Calculated properties

r²SCAN+rVV10 gives zinc blende GaN co-doped with 25% Zn and 25% Ti on the cation sites (no applied stress, one SQS realization with cell contents Ga₂₄Zn₁₂Ti₁₂N₄₈) (remark: not checked against measurements) an energy relative to the wurtzite phase of 22.7 meV per formula unit. DFT-PBEsol gives rock salt GaN with Sb on 8.33% of the cation sites (stress-free, one quasi-random Ga44Sb4N48 cell) (remark: the same calculation in r2SCAN+rVV10 missed its lab check; a structure has almost no gap, so the k-mesh may be too coarse) an energy relative to the wurtzite phase of 752.0 meV per formula unit. r²SCAN+rVV10 predicts that In-doped layered hexagonal Al₀.₆₇Sc₀.₃₃N (16.7% of cation sites, layers held flat) (no applied stress, one SQS realization with cell contents Al₂₄Sc₁₆In₈N₄₈) (remark: not checked against measurements) has an energy relative to the wurtzite phase of 122.0 meV per formula unit. DFT (r2SCAN) predicts that layered hexagonal (held flat) Al0.75Sc0.25N with Ge on 6.25% of the cation sites and compensating vacancies on 2.08% of the cation sites (stress-free, one quasi-random Al32Sc12Ge3N48 cell) (remark: not checked against measurements) has an energy relative to the wurtzite phase of 147.9 meV per formula unit. DFT-PBEsol gives layered hexagonal (held flat) Al0.83Sc0.17N with Y on 4.17% of the cation sites (stress-free, one quasi-random Al38Sc8Y2N48 cell) (remark: not checked against measurements) an energy relative to the wurtzite phase of 119.1 meV per formula unit. DFT (r2SCAN) gives rock salt ZnO with Ca on 8.33% of the cation sites (stress-free, one quasi-random Zn44Ca4O48 cell) (remark: the same calculation in r2SCAN+rVV10 missed its lab check) an energy relative to the wurtzite phase of 164.1 meV per formula unit. DFT (LDA) predicts that Mg-doped GaN in the planar-constrained layered hexagonal phase (12.5% cation substitution, compensating vacancies at 4.17% of N sites) (no applied stress, one SQS realization with cell contents Ga₄₂Mg₆N₄₆) (remark: not checked against measurements) has an energy relative to the wurtzite phase of 352.8 meV per formula unit. DFT (r2SCAN) predicts that nonpolar layered hexagonal GaN with its layers held flat and beryllium substituting for 2.08% of the cations and oxygen for 2.08% of the anions (no applied stress, one SQS realization with cell contents Ga₄₇BeN₄₇O) (remark: not checked against measurements) has an energy relative to the wurtzite phase of 482.1 meV per formula unit. DFT (r2SCAN) gives rock salt Ga0.75Sc0.25N with compensating vacancies on 2.08% of the cation sites and compensating vacancies on 2.08% of the N sites (no applied stress, one SQS realization with cell contents Ga₃₅Sc₁₂N₄₇) (remark: the same calculation in r2SCAN+rVV10 missed its lab check) an energy relative to the wurtzite phase of 440.2 meV per formula unit. DFT (r2SCAN) gives zinc blende AlN with Ca on 33.3% of the cation sites and V on 16.7% of the cation sites (stress-free, one quasi-random Al24Ca16V8N48 cell) (remark: not checked against measurements) an energy relative to the wurtzite phase of 35.7 meV per formula unit. DFT (LDA) predicts that zinc blende AlN co-doped with 16.7% Zn and 16.7% Si on the cation sites (no applied stress, one SQS realization with cell contents Al₃₂Zn₈Si₈N₄₈) (remark: not checked against measurements) has an energy relative to the wurtzite phase of -4.4 meV per formula unit. DFT (r2SCAN) predicts that zinc blende GaN with Y on 8.33% of the cation sites (stress-free, one quasi-random Ga44Y4N48 cell) (remark: not checked against measurements) has an energy relative to the wurtzite phase of 26.3 meV per formula unit. HSE06 on r²SCAN+rVV10 geometries predicts that AlN, layered hexagonal, buckling suppressed by constraint, cation-site dopants Ca (8.33%) and Ta (4.17%) (no applied stress, one SQS realization with cell contents Al₄₂Ca₄Ta₂N₄₈) (remark: not checked against measurements) has an energy relative to the wurtzite phase of 184.8 meV per formula unit. DFT (LDA) gives layered hexagonal (held flat) GaN with Ca on 4.17% of the cation sites and Hf on 4.17% of the cation sites (stress-free, one quasi-random Ga44Ca2Hf2N48 cell) (remark: not checked against measurements) an energy relative to the wurtzite phase of 403.5 meV per formula unit. r²SCAN+rVV10 gives B-doped layered hexagonal Ga₀.₇₅Sc₀.₂₅N (8.33% of cation sites, layers held flat) (no applied stress, one SQS realization with cell contents Ga₃₂Sc₁₂B₄N₄₈) (remark: not checked against measurements) an energy relative to the wurtzite phase of 253.3 meV per formula unit. DFT-PBEsol predicts that rs-GaN with 25 cation% Mg and 25 cation% Si (no applied stress, one SQS realization with cell contents Ga₂₄Mg₁₂Si₁₂N₄₈) (remark: the same calculation in r2SCAN+rVV10 missed its lab check) has an energy relative to the wurtzite phase of 520.9 meV per formula unit. DFT (r2SCAN) gives layered hexagonal (held flat) Ga0.75Sc0.25N with Gd on 4.17% of the cation sites (stress-free, one quasi-random Ga34Sc12Gd2N48 cell) (remark: not checked against measurements) an energy relative to the wurtzite phase of 260.0 meV per formula unit. DFT (LDA) gives rock salt GaN with Zn on 18.8% of the cation sites and compensating vacancies on 6.25% of the N sites (stress-free, one quasi-random Ga39Zn9N45 cell) (remark: the same calculation in r2SCAN+rVV10 missed its lab check) an energy relative to the wurtzite phase of 635.4 meV per formula unit. DFT (r2SCAN) predicts that cubic zinc-blende AlN with 45.8% of the cations substituted by Sc (no applied stress, one SQS realization with cell contents Al₂₆Sc₂₂N₄₈) (remark: not checked against measurements) has an energy relative to the wurtzite phase of 125.9 meV per formula unit. DFT (LDA) predicts that the layered hexagonal polymorph of AlN (kept unbuckled) with lanthanum on 8.33% of all metal sites and every other basal plane left dopant-free (relaxed lattice, Al₄₄La₄N₄₈ simulation cell) (remark: not checked against measurements) has an energy relative to the wurtzite phase of 276.4 meV per formula unit. DFT (LDA) predicts that layered hexagonal (held flat) AlN with Nd on 16.7% of the cation sites (stress-free, one quasi-random Al40Nd8N48 cell) (remark: not checked against measurements) has an energy relative to the wurtzite phase of 255.7 meV per formula unit. DFT (r2SCAN) predicts that rs-GaN with 16.7 cation% Zn and 16.7 cation% Ti (no applied stress, one SQS realization with cell contents Ga₃₂Zn₈Ti₈N₄₈) (remark: the same calculation in r2SCAN+rVV10 missed its lab check) has an energy relative to the wurtzite phase of 629.6 meV per formula unit. DFT-PBEsol predicts that zinc blende GaN with Si on 6.25% of the cation sites and compensating vacancies on 2.08% of the cation sites (stress-free, one quasi-random Ga44Si3N48 cell) (remark: not checked against measurements) has an energy relative to the wurtzite phase of 17.6 meV per formula unit. HSE06 on r²SCAN+rVV10 geometries predicts that layered hexagonal (held flat) AlN with Ge on 6.25% of the cation sites and compensating vacancies on 2.08% of the cation sites (stress-free, one quasi-random Al44Ge3N48 cell) (remark: not checked against measurements) has an energy relative to the wurtzite phase of 222.0 meV per formula unit. DFT-PBEsol gives cubic zinc-blende Al₀.₈₃Sc₀.₁₇N with 4.17% of the cations substituted by Gd (no applied stress, one SQS realization with cell contents Al₃₈Sc₈Gd₂N₄₈) (remark: not checked against measurements) an energy relative to the wurtzite phase of 76.0 meV per formula unit. DFT (LDA) gives Hf-doped rocksalt AlN with Hf on 18.8% of cation sites and charge-compensating cation vacancies on 6.25% (no applied stress, one SQS realization with cell contents Al₃₆Hf₉N₄₈) (remark: the same calculation in r2SCAN+rVV10 missed its lab check) an energy relative to the wurtzite phase of 58.9 meV per formula unit. r²SCAN+rVV10 gives rock-salt Zn₀.₆₇Mg₀.₃₃O doped with 8.33 at.% Be (cation basis) (no applied stress, one SQS realization with cell contents Zn₂₈Mg₁₆Be₄O₄₈) (remark: this method missed its lab check) an energy relative to the wurtzite phase of 73.1 meV per formula unit. r²SCAN+rVV10 predicts that rs-AlN with 8.33 cation% Mg and 8.33 cation% Zr (no applied stress, one SQS realization with cell contents Al₄₀Mg₄Zr₄N₄₈) (remark: this method missed its lab check) has an energy relative to the wurtzite phase of 224.8 meV per formula unit. DFT (r2SCAN) predicts that Sc-doped layered hexagonal GaN (37.5% of cation sites, layers held flat) (no applied stress, one SQS realization with cell contents Ga₃₀Sc₁₈N₄₈) (remark: not checked against measurements) has an energy relative to the wurtzite phase of 178.3 meV per formula unit. HSE06 on r²SCAN+rVV10 geometries predicts that planar-constrained hexagonal h-Al₀.₆₇Sc₀.₃₃N doped with Si on 12.5% of cation sites and charge-balanced by 4.17% cation vacancies (no applied stress, one SQS realization with cell contents Al₂₄Sc₁₆Si₆N₄₈) (remark: not checked against measurements) has an energy relative to the wurtzite phase of 123.7 meV per formula unit. DFT (LDA) gives rs-ZnO with 16.7 cation% Na and 16.7 cation% Al (no applied stress, one SQS realization with cell contents Zn₃₂Na₈Al₈O₄₈) (remark: the same calculation in r2SCAN+rVV10 missed its lab check) an energy relative to the wurtzite phase of 28.5 meV per formula unit. r²SCAN+rVV10 predicts that halite-structured Al₀.₆₇Sc₀.₃₃N with a cation-site Mg occupancy of 4.17% and an anion-site O occupancy of 4.17% (no applied stress, one SQS realization with cell contents Al₃₀Sc₁₆Mg₂N₄₆O₂) (remark: this method missed its lab check) has an energy relative to the wurtzite phase of 92.3 meV per formula unit.